Simulation summary

Within HSE06 hybrid DFT, a (100)-oriented surface of KLiZnTe2 (I-4m2) (4.3 Å film) is found to have a surface formation energy of 0.23 J m-2. Within HSE06 hybrid DFT, a (10-10)-oriented surface of Ti6GeSi2 (P-62m) (5.9 Å film) (remark: doubtful: it includes the strain energy of another functional's geometry) is found to have a surface formation energy of 2.64 J m-2. Within PET-OMat-S (machine-learned potential), a (001)-oriented surface of CaPdCd (Pnma) (8.4 Å film) is found to have a surface formation energy of 0.77 J m-2. A (0001)-oriented surface of D019 TiCo3 (8.2 Å film) was studied in DFT (PBEsol), where its surface formation energy equals 2.46 J m-2. Within MS-B86bl, a (100)-oriented surface of NiBiTe (Pmn21) (11.9 Å film) (remark: doubtful: it includes the strain energy of another functional's geometry) is found to have a surface formation energy of 0.61 J m-2. Within HSE12s, a (101)-oriented surface of Sn4SbAs2 (I-42m) (5.2 Å film) (remark: doubtful: it includes the strain energy of another functional's geometry) is found to have a surface formation energy of 0.49 J m-2. A (010)-oriented surface of CuPS (Pnma) (5.3 Å film) was studied in r2SCAN meta-GGA, where its surface formation energy equals 0.47 J m-2. A (110)-oriented surface of TaPt2 (I4/mmm) (7.2 Å film) was studied in MACE-MPA-0 (machine-learned potential), where its surface formation energy equals 1.73 J m-2. A (111)-oriented surface of La6CSb2 (Fm-3m) (17.3 Å film) was studied in r2SCAN meta-GGA, where its surface formation energy equals 0.65 J m-2. Within HSE06 hybrid DFT, the (110) surface of HfIr8 (I4/mmm) (11.6 Å film) (remark: doubtful: it includes the strain energy of another functional's geometry) is found to have a surface formation energy of 3.13 J m-2. Within MACE-MPA-0 (machine-learned potential), a (100)-oriented surface of alpha-Na2UO4 (8.5 Å film) is found to have a surface formation energy of 0.55 J m-2. A (10-10)-oriented surface of D019 WIr3 (19.0 Å film) was studied in r2SCAN meta-GGA, where its surface formation energy equals 3.20 J m-2. A (10-10)-oriented surface of HgBi2 (P-3m1) (3.9 Å film) was studied in HISS+SOC (remark: doubtful: it includes the strain energy of another functional's geometry), where its surface formation energy equals 0.21 J m-2. Within PET-MAD-S 1.6 (machine-learned potential), a (010)-oriented surface of CsAu2P (Cmcm) (7.2 Å film) is found to have a surface formation energy of 0.20 J m-2. Within DFT-LDA, a (010)-oriented surface of ordered In0.6Ga0.4P0.2As0.8 (Cm) (8.3 Å film) (remark: doubtful: it includes the strain energy of another functional's geometry) is found to have a surface formation energy of 0.71 J m-2. Within r2SCAN meta-GGA, a (11-20)-oriented surface of KNaPH (P3m1) (12.4 Å film) is found to have a surface formation energy of 0.39 J m-2.